We ran r2SCAN meta-GGA on Zn at the Σ13 (510)[001] symmetric tilt grain boundary in fcc Cu (Cu substitutional site, 1.2 Å off the boundary plane, 1 solute/0.98 nm²) (remark: this method missed its lab check) and found that its E_seg vs. substitutional solute in bulk Cu (E_seg < 0: segregation favored) is -0.08 eV.